| compound | method | remark | electron Schottky barrier [eV] | hole Schottky barrier [eV] |
|---|---|---|---|---|
| Pm-3m HoHg(110) contact on Pnma GeS(001) | r²SCAN+rVV10 with HSE06 band edges | this method failed a lab check: a barrier's change between two metals on one substrate; 4f levels left out | 1.21 | 0.48 |
| Ru<sub>2</sub>Si in contact with Si(001), with Ti segregation | r²SCAN with HSE06 band edges | this method failed its lab check | 0.72 | 0.40 |